DFT results

| formula | symmetry | case | functional | remark | result |
|---|---|---|---|---|---|
| one zinc atom incorporated on the silicon sublattice of ScSi at 0.4 Å below the scandium-terminated (010) face | - | axes c < a < b | rev-vdW-DF2 | this method missed its lab check on pure metals | ΔE_sub (Zn from Zn(s), Si to Si(s)) 0.77 eV |
| gaseous Rh(CO)⁻ | - | singlet, anion of: carbonylrhodium | PBE0-D3(BJ)//ωB97X-D3(BJ) | - | electronic energy of the triplet state with respect to the singlet state 0.62 eV |
| the reaction Al(CH3)3* + RhF6* → Al(CH3)3F* + RhF5* on Rh(111) | - | - | optB88-vdW//rev-vdW-DF2 | the same calculation in rev-vdW-DF2 missed its lab check; a lower minimum lies just before the saddle; only an estimate, as no saddle converged; further bonds break past the saddle; the top lies below the separated reactants or products | activation energy relative to the separately adsorbed reactants -0.31 eV |
| 3C-carborundum | #216 | Fe_C center, q = +1, S = 1/2, Fe displaced into an interstitial-vacancy-like configuration, defect density 1e20 cm⁻³, without electron-phonon scattering | PBEsol (partly with r2SCAN force constants) + T-matrix and Boltzmann transport | the same calculation in r2SCAN missed its lab check on dopants that give free carriers; the defect's scattering is probably a little low; leaves out scattering by the defect's spin or reorientation; from a small supercell, whose images affect the defect strongly; rough, as it relaxed to another structure than r2SCAN's; that move may be an artifact of one k-point; sensitive to a small gap between the defect's levels | average inverse relaxation time for phonon-defect scattering at 2 THz 1.5 ns⁻¹; average inverse relaxation time for phonon-defect scattering at 3 THz 20 ns⁻¹; average inverse relaxation time for phonon-defect scattering at 4 THz 260 ns⁻¹; average inverse relaxation time for phonon-defect scattering at 6 THz 210 ns⁻¹; average inverse relaxation time for phonon-defect scattering at 8 THz 200 ns⁻¹; average inverse relaxation time for phonon-defect scattering at 12 THz 190 ns⁻¹ |
| Ta(NH2)Cl3 adsorbed on the N-terminated (10-11) surface of ε-TaN | - | - | rev-vdW-DF2 | some starts fell apart, so it may be short-lived | nearest surface N distance from adsorbate Ta 2.03 angstrom; shortest bond from adsorbate Ta to surface Ta 2.97 angstrom; nearest surface Ta distance from adsorbate Cl 2.53 angstrom; nearest surface Ta distance from adsorbate N 2.17 angstrom; max. Ta-Cl bond length (adsorbate) 2.92 angstrom; intramolecular Ta–N bond length of the adsorbed species 2.15 angstrom |
| bare Ru(0001) | - | ordered monolayer of the phosphonic acid C12H24F3O3P (R-PO(OH)2 → RPO3H* + ½ H2, R = 12,12,12-trifluorododecyl), 3.97 molecules per nm², 1 per cell | r2SCAN+rVV10 on rev-vdW-DF2 geometries | not checked against measurements | average reaction energy per adsorbate (uncoated surface and gas as reference, negative = favourable) -3.36 eV; WF of the uncoated surface 5.17 eV |
| TiSi (titanium monosilicide) | #62 | free-standing [001] nanowire (d = 0.55 nm), wire stoichiometry Ti4Si4, 8 atoms in the 1D unit cell, temperature 300 K, axial current flow | PBEsol on rescaled r2SCAN geometries | not checked against measurements; a lower magnetic state may have been missed; the density wasn't fully converged | ballistic quantum conductance at ΔEF = -0.2 eV 0.175 G₀; ballistic quantum conductance at ΔEF = -0.1 eV 0.540 G₀; ballistic quantum conductance at ΔEF = +0.1 eV 1.25 G₀; ballistic quantum conductance at ΔEF = +0.2 eV 2.62 G₀ |
| LiHg3 | #194 | relaxed using the r2SCAN functional | r2SCAN + Boltzmann transport with a constant mean free path | not checked against measurements | three-axis average of the transverse orbital MR at a field-mean free path product of 100 T nm 2.6 %; three-axis average of the transverse orbital MR at a field-mean free path product of 1000 T nm 55 %; longitudinal orbital MR (three-axis average, field × mean free path = 100 T nm) 1.0 %; longitudinal orbital MR (three-axis average, field × mean free path = 1000 T nm) 18 % |